DFT results

ωB97M-V//ωB97X-D3(BJ) gives the CF3⁻ + P DEA channel of gaseous P(CF3) (remark: not checked against measurements) a 0 K thermochemical limit for the reaction of 0.89 eV.
rev-vdW-DF2 gives the reaction (Cp)* → cyclo[CCHCHCHCH]* + H* on Si-terminated MnP-type RhSi(011) (axes b < a < c) (remark: this method missed its lab check; the barrier may be too low, as DFT didn't follow the whole path) an activation energy from the adsorbed reactant of 1.19 eV.
DFT (r2SCAN) predicts that a S-for-N substitution in beta-Si3N4 (space group #176) (charge +1, on the N site with 3 Si at 1.73 Å, atom: N with 3 Si at 1.69 to 1.74 Å, 2.9 Å from the defect) has a N Bader charge q (ground state) of -2.31 e and a defect-induced change in the Bader charge on nitrogen of 0.00 e.
CCSD(T)//ωB97X-D3(BJ) predicts that the gas-phase DEA channel BCl2(NCO) + e⁻ → BCl2⁻ + NCO (remark: not checked against measurements) has a 0 K thermochemical limit for the reaction of 4.24 eV.
r2SCAN+rVV10 gives ClF3 adsorbed on freestanding graphene (molecular adsorption, coverage 0.77 nm⁻²) a slab deformation energy of 0.00 eV, a deformation energy of the adsorbate of 0.04 eV, an interaction energy of the deformed adsorbate and surface of -0.43 eV, an E_ads,nl (nonlocal dispersion part of the adsorption energy) of -0.17 eV, a ΔZPE_ads of 0.00 eV and a highest harmonic ν̃ of the adsorbate of 645 cm^-1.
r2SCAN on HSE06 geometries predicts that a P–H defect pair (P_Si–H_i) in 4H-SiC (4H polytype, charge +1, spin 1/2, on the hexagonal site of Si, about C3v symmetry, nucleus: C with 1 H at 1.09 Å and 3 Si at 1.86 Å, 2.84 Å from the atom with the most spin) (remark: this charge is never the stable one; in a test radical the isotropic part was over 25% off the all-electron value) has a ¹³C isotropic hyperfine parameter a_iso of 27.1 MHz and a ¹³C anisotropic hyperfine parameter b (A∥ = a + 2b) of 6.77 MHz.
DFT (r2SCAN) predicts that an O atom (bonded to 1 In, 1 Ga and 2 Zn; 2.61 Å from the defect) at an O vacancy holding one H (charge -1; as H on metal; the missing O was bonded to 2 Ga and 1 Zn; nearest metals Ga at 1.4 Å, Ga at 1.4 Å, Zn at 1.9 Å, Ga at 3.8 Å and In at 3.8 Å) in amorphous InGaZnO4 of low density (5.24 g/cm³) (remark: such values missed their lab check; a learned potential made the glass; metals trap two of the electrons, and in HSE06 such forms are almost never as stable as charge +1) has a nuclear quadrupole coupling constant C_Q of ¹⁷O of 2.44 MHz and an electric field gradient asymmetry parameter of 0.29.
HSE06-D3(BJ)//r2SCAN+rVV10 with a CCSD(T) cluster correction predicts that the etch step (*O)3Si(CH3) + HF(g) + HF(g) → (*O)3SiF + CH4(g) + HF(g) (HF replacing CH3, with a second HF as the proton's relay) on amorphous SiO2 with a surface Si-CH3 density of 4.1 nm⁻² (reacting Si initially has nearest neighbors O at 1.61, 1.64 and 1.66 Å and C at 1.84 Å and loses its bond to the one at 1.84 Å, 1.45 nm² cell) (remark: not checked against measurements; one patch of a glass that a learned potential made; one site of one small amorphous model) has a simultaneous adsorption energy of both reactant molecules (below zero when bound) of -0.80 eV.